First-principles data

Formula, Symmetry, Case, Theory, Remark, Mean Fermi velocity [×10⁵ m/s]
orthorhombic La₃Sn₄, Cmcm, "r2SCAN structure, axes a < b < c", r²SCAN with spin–orbit coupling, -, 4.06
YPt2Si, Pnma, "r2SCAN structure, axes c < b < a", PBEsol, -, 3.79
BaAlGe, P-6m2, r2SCAN structure, LAK, the lattice has imaginary phonons at 295 K in one or more functionals, 5.41
tetragonal PdTl₂, I4/mcm, r2SCAN structure, LAK, -, 8.04
cubic AlCu₄, P2₁3, r2SCAN structure, LAK, -, 5.55
CrGa4, Im-3m, r2SCAN structure, r2SCAN, -, 4.80
triclinic O₄PbPt₂, P-1, "r2SCAN structure, axes a < b < c", r²SCAN with spin–orbit coupling, -, 3.41
rhombohedral Li₅Sn₂, R-3m, r2SCAN structure, LAK, -, 9.41
Sc3RhC4, Immm, "r2SCAN structure, axes a < b < c", r2SCAN, the lattice has imaginary phonons at 295 K in one or more functionals, 4.56
trigonal Br₂La₂P, P-3m1, r2SCAN structure, PBEsol, "without dispersion, so weakly bound layers or chains may lie too far apart", 5.13
cubic CRh₃Y, Pm-3m, r2SCAN structure, r²SCAN with spin–orbit coupling, -, 5.54
V2C, Pbcn, "r2SCAN structure, axes a < c < b", r2SCAN, -, 2.52
rhombohedral KS₂Zr, R-3m, r2SCAN structure, r2SCAN, the lattice has imaginary phonons at 295 K in one or more functionals, 5.41
TiAl3-type Pd₃Ta, -, r2SCAN structure, HSE06, -, 7.44
MgAgSb, F-43m, r2SCAN structure, PBEsol, "without dispersion, so weakly bound layers or chains may lie too far apart", 7.37
orthorhombic Ca₇N₂Tl₃, Cmmm, "r2SCAN structure, axes c < a < b", LAK, -, 5.42